pristine TiN(100), surface N atom (bonded to 5 Ti, and to Ta of the adsorbate; 0.2 Å above the adsorbate-free surface's top heavy atom) beside intact adsorbed Ta(NMe2)5, adsorbed at an areal density of 0.86/nm² by r2SCAN+rVV10 -> shortest N–Ti bond length 2.14 Å, largest bonded N–Ti distance 2.20 Å, length of the N-Ta bond to the adsorbed species 2.22 Å